Calculated properties

Within MACE-MPA-0+D3(BJ) (machine-learned potential), a 2D form of Sb4S3Te3 in P2/m (layer count 1) is found to have a heat of formation of -0.14 eV/atom. Within PET-OMat-S+D3(BJ) (machine-learned potential), InSe3 in P1 is found to have a heat of formation of -0.25 eV/atom. KCdFBr2 in P2_1/m was studied in PBEsol, where its heat of formation equals -1.72 eV/atom. Ti2ZrMoSe7Te in Pm was studied in HSE06 (remark: doubtful: it includes the strain energy of another functional's geometry), where its heat of formation equals -1.01 eV/atom. Within r2SCAN, MgYRh4Sb2 in R-3m is found to have a heat of formation of -0.68 eV/atom. Within LDA, CsRbCd2P2 in P-3m1 (remark: doubtful: it includes the strain energy of another functional's geometry) is found to have a heat of formation of -0.34 eV/atom. Fe5Co3B8 in Pmm2 was studied in optB86b-vdW (remark: doubtful: it includes the strain energy of another functional's geometry), where its heat of formation equals -0.39 eV/atom. Within BEEF-vdW, TaTi2SnS8 in P2/m is found to have a heat of formation of -1.01 eV/atom. Measurements on CuFeS2 (I-42d) find a formation enthalpy of -194.9 kJ/mol (chalcopyrite, 298 K). chalcopyrite CuFeS2 was studied in PET-OMat-S (machine-learned potential) (remark: not the ground state), where its heat of formation equals -0.29 eV/atom. Ir8Ag5Rh in Amm2 was studied in HSE06 (remark: doubtful: it includes the strain energy of another functional's geometry), where its heat of formation equals 0.28 eV/atom. Within PET-OMAD-S+D3(BJ) (machine-learned potential), BeCuGaSe3 in Cm is found to have a heat of formation of -0.50 eV/atom. YCo2Zn in R3m was studied in r2SCAN (remark: doubtful: it includes the strain energy of another functional's geometry), where its heat of formation equals -0.18 eV/atom. Hf4Ir4Co2Ni2AlGa3 in Fmm2 was studied in r2SCAN (remark: doubtful: it includes the strain energy of another functional's geometry), where its heat of formation equals -0.77 eV/atom. Within r2SCAN, Ti4NbGa3 in I4/mcm is found to have a heat of formation of -0.49 eV/atom. Within HSE06, YHg3 in P6_3/mmc (remark: doubtful: it includes the strain energy of another functional's geometry) is found to have a heat of formation of -0.46 eV/atom. Within r2SCAN+SOC, WRuCu2Al6 in Amm2 (remark: doubtful: it includes the strain energy of another functional's geometry) is found to have a heat of formation of -0.21 eV/atom.